At the r2SCAN+rVV10 level, K2NaInP2 (space group Ibam) shows a shear modulus G of 16.3 GPa, a tensile modulus of 40.9 GPa, a Poisson ratio (ν) of 0.26, a ρ_calc of 2.86 g/cm3, a modulus of hydrostatic compression of 28.1 GPa and a universal elastic anisotropy index of 0.46. Experimentally, K2NaInP2 (phase not stated) has a density of 2.813 g/cm³ (orthorhombic, X-ray density).

At the HSE06 level, VB2O4 (space group C2/c) shows a calculated band gap of 4.86 eV.